{"formula": "Hg2CdS2Se", "sg": "Cmc21", "xc": "hybrid DFT (HSE06)", "heat of formation [eV atom⁻¹]": -0.40}
{"formula": "Fe5Si2Ge", "sg": "I4/mmm", "xc": "DFT (r2SCAN)", "remark": "doubtful: it includes the strain energy of another functional's geometry", "heat of formation [eV atom⁻¹]": -0.06}
{"formula": "VAuO3", "sg": "R-3", "xc": "DFT-PBEsol", "heat of formation [eV atom⁻¹]": -1.44}
{"formula": "CaPbY4O8", "sg": "F-43m", "xc": "MACE-MPA-0 (machine-learned potential)", "heat of formation [eV atom⁻¹]": -3.21}
{"formula": "SnHf2SSe5", "sg": "P3m1", "xc": "r2SCAN+D3(BJ)", "heat of formation [eV atom⁻¹]": -1.24}
{"formula": "Ag3CuRu2", "sg": "Amm2", "xc": "DFT-PBEsol", "heat of formation [eV atom⁻¹]": 0.57}
{"formula": "HfZrPtTe6", "sg": "P3m1", "xc": "TPSS", "remark": "doubtful: it includes the strain energy of another functional's geometry", "heat of formation [eV atom⁻¹]": -0.69}
{"formula": "pyrite-type lead dioxide", "sg": "Pa-3", "xc": "GAM", "heat of formation [eV atom⁻¹]": -0.63, "measured": "PbO2 (tetragonal, P42/mnm): formation enthalpy = -277.4 kJ/mol (298 K)"}
{"formula": "Na2CsPSe4", "sg": "I-42m", "xc": "hybrid DFT (HSE06)", "heat of formation [eV atom⁻¹]": -0.91}
{"formula": "Ru2Rh4CoCu", "sg": "C222", "xc": "DFT-PBEsol", "heat of formation [eV atom⁻¹]": 0.12}
{"formula": "Cd2Co3", "sg": "P4/mmm", "xc": "DFT-PBEsol", "heat of formation [eV atom⁻¹]": 0.33}
{"formula": "GaNiAuSc", "sg": "P63mc", "xc": "DFT (r2SCAN)", "heat of formation [eV atom⁻¹]": -0.66}
{"formula": "C4Se6", "sg": "P21/c", "xc": "HSE06+D3(BJ)", "remark": "doubtful: it includes the strain energy of another functional's geometry", "heat of formation [eV atom⁻¹]": 0.63}
{"formula": "CdLi2STe", "sg": "P3m1", "xc": "RPA@r2SCAN", "remark": "doubtful: it includes the strain energy of another functional's geometry", "heat of formation [eV atom⁻¹]": -1.05}
{"formula": "Sn2Pd2YCa", "sg": "P-3m1", "xc": "SOGGA", "heat of formation [eV atom⁻¹]": -0.88}
{"formula": "HfSrSb", "sg": "I4/mmm", "xc": "LAK", "remark": "doubtful: it includes the strain energy of another functional's geometry", "heat of formation [eV atom⁻¹]": -0.56}